formula & system & method & remark & result \\
\hline
bare Ru(0001) surface & N atom (in C8H20N2Si; bonded to H, C and Si, and to Ru of the surface) of reacted SiH2(NHtBu)2 (split into C8H21N2Si (on Ru) and H (on Ru)), adsorbate coverage of 0.63 per nm² & PBEsol ΔSCF on r2SCAN+rVV10 geometries & not checked against measurements; other products may be lower & core-level N 1s binding-energy shift (relative to N bonded to H, C and Si in gaseous SiH2(NHtBu)2, after adding the adsorbate-free surface's work function) 0.08 eV \\
non-crystalline In–Ga–Zn oxide with [In]:[Ga]:[Zn] = 4:2:3 & O atom (of a hydroxyl; neighbours In at 2.08 Å (which has 6 O), In at 2.20 Å (5 O); H at 0.971 Å; 0.97 Å from the defect) at interstitial H (charge +1; as a hydroxyl; nearest metals Ga at 2.4 Å, Zn at 2.5 Å, In at 2.5 Å, Zn at 2.7 Å and In at 2.7 Å) & LAK ΔSCF on r2SCAN geometries & a learned potential made the glass; without the cell's charged background, about 0.2 eV higher per unit of positive charge & O 1s core-level shift (CLS) from the mean O binding energy in the pristine film 1.65 eV \\